- non-crystalline In-Zn oxide of metal composition In:Zn = 5:1, O atom (bonded to 4 In at 2.05 to 2.21 Å), undefected host, quenched structure no. 1: r²SCAN with semicore states (remark: such values missed their lab check; a learned potential made the glass) C_Q(¹⁷O) -1.44 MHz
- OH-terminated amorphous Al$_2$O$_3$ (7.2 OH nm⁻²), reaction O-H* + SiH2Cl2 → O-SiH2Cl* + HCl, slab cell with a surface area of 1.11 nm²: r²SCAN+rVV10 (remark: one patch of a glass that a learned potential made; other bonds change too; the slab has a lower form) Si-O distance of the bond formed in the reaction, in the product geometry 1.59 Å
- rutile O$_2$Ti (P4$_2$/mnm), B$_{\mathrm{O}}$ center: r²SCAN with HSE06 band edges (remark: a further charge may be stable) maximum stable charge state, q$_{max}$ 5 e, lowest stable defect charge state 3 e
- an isolated pair of neutral Li and Fe atoms, lowest electronic state found, relative to the separate atoms: scalar-relativistic LDA (remark: not checked against measurements) interatomic potential at 0.3 Å 702.4 eV, interatomic potential at 0.35 Å 473.8 eV, interatomic potential at 0.4 Å 331.5 eV, interatomic potential at 0.45 Å 239.5 eV, interatomic potential at 0.5 Å 177.6 eV, interatomic potential at 0.6 Å 102.1 eV
- GaInO$_4$Zn (P2/m), O$_{\mathrm{i}}$-O$_{\mathrm{i}}$, ordered cation distribution, stable (not metastable) configuration for each charge state: DD-r²SCAN (remark: the pair may not be bound; not checked against measurements) relaxation volume in charge state 0 18.2 Å^3, dE_f/dε for biaxial strain in the (001) plane, tension positive, q = 0 -310 meV/%, ∂E$_{form}$/∂ε for [100] uniaxial loading with free lateral relaxation, tensile strain positive, charge 0 -61 meV/%
- the gas-phase dissociative ionization e⁻ + CuCl(N2) → Cu(N2) + Cl⁺ + 2 e⁻: PBE0-D3(BJ)//ωB97X-D3(BJ) (remark: not checked against measurements; a ligand is only loosely held, with no true bond) reaction threshold energy from thermochemistry at 0 K 17.68 eV
- silicon (amorphous, hydrogenated, 10 at.% H, cell formula H$_{12}$Si$_{108}$), reaction Si-H + H2 → Si-H + H2 of one molecule with one Si-H bond, at one 1.5 Å bond picked as typical, with the attacked Si bonded to H at 1.50, Si at 2.33, Si at 2.35 and Si at 2.48 Å, and the leaving H to 1 Si, in the product: r²SCAN+rVV10 (remark: a learned potential made the glass) distance from the molecule-derived attacking H to the attacked Si site 1.50 Å
- wz-AlN with Sc on 50% of all cation sites, added plane by plane to adjacent (0001) layers, variable-cell relaxation to zero stress, Al$_{24}$Sc$_{24}$N$_{48}$ supercell: r²SCAN+rVV10 ECN(Sc) 3.9, mean bond length at Sc sites 2.047 Å, ECN(Al) 3.9, mean bond length at Al sites 1.944 Å, ECN(N) 3.9, mean bond length at N sites 1.992 Å
- non-crystalline In-Zn oxide of metal composition In:Zn = 1:2, O atom (bonded to 2 In and 2 Zn at 2.02 to 2.19 Å), undefected host, quenched structure no. 1: LAK on r²SCAN geometries (remark: such values missed their lab check; a learned potential made the glass) C_Q(¹⁷O) 1.77 MHz
- wurtzite ZnO with Mg on 33.3% of the cation sites, stress-free, one quasi-random Zn32Mg16O48 cell, lowest unconstrained path found for polarization reversal in 48 formula units: DFT-r2SCAN (remark: not checked against measurements; its saddle is one of uniform reversal) polarization switching barrier 59.8 meV per formula unit
- gas-phase dissociation CF3CHFCHF2⁻ (much stretched) → CF3CHF⁻ + CHF2, parent molecule: 1,1,1,2,3,3-hexafluoropropane: ωB97M-V//ωB97X-D3(BJ) (remark: not checked against measurements) dissociation energy at 0 K 2.46 eV
- NNb$_2$ (P$\bar{3}$1m), Co$_{\mathrm{i}}$ center: DFT-r2SCAN net Bader charge of cobalt -1.03 e, local magnetic moment on Co 0.0 μB, defect relaxation volume 10.2 Å^3, d$_{min}$(Co-Nb) 2.30 Å, d$_{min}$(Co-N) 2.58 Å